Simulation summary

With rev-vdW-DF2, we obtain for Zr in place of one Ir atom 0.6 Å below the Si-terminated IrSi(011) surface (axes b < a < c, Zr relaxes off the site) (remark: this method missed its lab check on pure metals; reference state: a whole plane shifted sideways, so it may depend on the slab's size) an energy change on moving the impurity to this site from an equivalent site 3.5 Å below the surface of -0.17 eV.
With HSE06 on r²SCAN geometries (VASP), we obtain for interstitial Na at the triple Shockley stacking fault (5,3) on (0001) in SiC [P63mc] (4H polytype, Zhdanov numbers counted towards the Si face, charge +1) (remark: not checked against measurements; uncertain by about 0.01 eV from the potential step across the fault) a fault segregation energy, minimum-energy site near the middle of the polar fault, negative for attraction, relative to the guest's lower-energy side of 0.193 eV.
With RPBE on rescaled rev-vdW-DF2 geometries, we obtain for one hafnium atom incorporated on the silicon sublattice of ScSi at 0.4 Å below the scandium-terminated (010) face (axes c < a < b) (remark: the same calculation in rev-vdW-DF2 missed its lab check on pure metals; run without spin, though it may be magnetic; reference state: run without spin, though it may be magnetic) an energy change on moving the impurity to this site from an equivalent site 5.4 Å below the surface of -0.52 eV.
With PBEsol on r²SCAN geometries, we obtain for Ni on Al's site at the antiphase boundary on (110) in RhAl [Pm-3m] (with a shift of 1/2[1-11], after sliding sideways from the ideal structure) (remark: not checked against measurements; this method finds another magnetic state) an E_seg at the site nearest the fault plane, negative for binding of 0.454 eV and a ΔE_seg (most favorable site near the fault, negative = segregation favored) of 0.287 eV.
Calculations on Be replacing Pt at the coherent twin interface with (111) twin plane in Pt [Fm-3m, #225] with PBEsol on r²SCAN geometries (remark: not checked against measurements) yield an E_seg at the site nearest the fault plane, negative for binding of 0.037 eV and a ΔE_seg (most favorable site near the fault, negative = segregation favored) of -0.021 eV.
With BEEF-vdW on rescaled rev-vdW-DF2 geometries, we obtain for substitutional Ni on one Al site 2.9 Å below the Al-terminated NiAl(100) surface (remark: the same calculation in rev-vdW-DF2 missed its lab check on pure metals) an energy change on moving the impurity to this site from an equivalent site 5.7 Å below the surface of -0.29 eV.